DFT results

ScTeI (R3m, No. 160) by r²SCAN+rVV10 => formation enthalpy -1.41 eV per atom
cesium tetrabromoaluminate (Pnma, No. 62) by r²SCAN+rVV10 => formation enthalpy -1.63 eV per atom
CrMnAs (P4/nmm) by r²SCAN => formation enthalpy -0.25 eV per atom
Cu3Al4ZrO12 (Im-3, No. 204) by r²SCAN => formation enthalpy -2.39 eV per atom